Computed values

Crystal & Space group & System & Functional & Remark & Result \\
\hline
rhodium & No. 225 & isolated 2.28 nm thick (100) slab, [001] transport, 12 ML slab, 300 K & RPBE on rescaled r2SCAN geometries & not checked against measurements & ballistic electrical conductance per unit width with a rigid -0.2 eV shift of the Fermi level 53.3 G₀/nm; ballistic electrical conductance per unit width with a rigid -0.1 eV shift of the Fermi level 54.3 G₀/nm; ballistic electrical conductance per unit width with a rigid +0.1 eV shift of the Fermi level 54.1 G₀/nm; ballistic electrical conductance per unit width with a rigid +0.2 eV shift of the Fermi level 55.1 G₀/nm \\
Rh5 cluster on Ag(111) & - & lowest-lying isomer found, unreacted with the support & DFT-PBEsol & the same calculation in r2SCAN+rVV10 missed its lab check & E_b/n relative to isolated adatoms (positive = attractive) 1.41 eV; ΔE for detaching one adatom to infinite separation on the surface 1.79 eV; ΔE per atom relative to bulk metal 1.86 eV; binding energy per atom relative to free atoms (positive = bound) 4.81 eV; ΔE of fission into supported clusters of size 3 and 2 2.29 eV \\
the gas-phase dissociation ZnMeBr⁺ → ZnMe + Br⁺ & - & - & ωB97M-V//ωB97X-D3(BJ) & not checked against measurements & D(0 K) 5.64 eV \\
TiAl & P4/mmm & interstitial N, most stable site, N next to 2 Al and 4 Ti, N taken from NH3 with release of H2 & r2SCAN+rVV10 on rescaled r2SCAN geometries & not checked against measurements; run without spin, though r2SCAN would give the crystal moments & dissolution energy neglecting zero-point vibrations -1.44 eV; energy of solution corrected for zero-point vibrations using r2SCAN frequencies -1.86 eV \\
ligand-exchange pathway from SiHCl3 + SiH3N(CH3)2 to SiHCl2N(CH3)2 + SiH3Cl in the gas phase & - & - & transition-state theory with Eckart tunneling on ωB97M-V//ωB97X-D3(BJ) & not checked against measurements; part of the path wasn't followed, so the barrier may be higher & log10 per-collision reaction probability (HPL, 100 °C) -13.6; log10 per-collision reaction probability (HPL, 200 °C) -12.1; log10 per-collision reaction probability (HPL, 300 °C) -11.2; log10 per-collision reaction probability (HPL, 400 °C) -10.5 \\
HF adsorbed on Ru/Si-terminated CsCl-type RuSi(110) & - & - & detailed balance with unit sticking on optB88-vdW//rev-vdW-DF2 & the same calculation in rev-vdW-DF2 missed its lab check on binding energies & log₁₀ of the desorption rate coefficient in s⁻¹ at 200 °C 11.5; log₁₀ of the desorption rate coefficient in s⁻¹ at 300 °C 11.7; log₁₀ of the desorption rate coefficient in s⁻¹ at 400 °C 11.9 \\
Ti2AlN MAX phase & - & - & RPBE + Boltzmann transport & the same calculation in r2SCAN missed its lab check & ρ_a(673 K), phonon-limited 48.2 μΩ-cm; phonon-limited electrical resistivity along c at 673 K 67.8 μΩ-cm; ρ_ph,avg at 673 K (average over directions) 53.3 μΩ-cm \\
amorphous InGaZnO4 (a-InGaZnO4) & - & O atom (bonded to 2 In, 1 Ga and 1 Zn; 2.98 Å from the defect) at interstitial H (charge -1; as H on metal; nearest metals Zn at 1.7 Å, In at 2.1 Å, Zn at 2.9 Å, Ga at 3.0 Å and In at 3.2 Å) & DFT (r2SCAN) & such values missed their lab check; a learned potential made the glass; usually not the lowest form at this charge; includes a lasting rearrangement of the glass & ¹⁷O NMR quadrupolar coupling parameter C_Q -3.12 MHz; quadrupolar asymmetry parameter η_Q 0.36 \\